r²SCAN molecular dynamics run on a-SiO₂ with surface Si–CH₃ groups (4.1 nm⁻²), one impact of a neutral 15 eV Ar atom, incidence angle 0° from the normal, aiming point displaced 0.1 Å from the centre of the widest gap between the outermost atoms, closest approach of the incident line 1.83 Å to O 1.7 Å down and 1.53 Å to O 2.5 Å down from the top, substrate temperature 0 K, depths taken below the uppermost host atom, with negative values above it (remark: the total energy wasn't well conserved; one trajectory, not a mean; a learned potential made the glass) finished: slab kinetic energy at 433.3 fs = 3.72 eV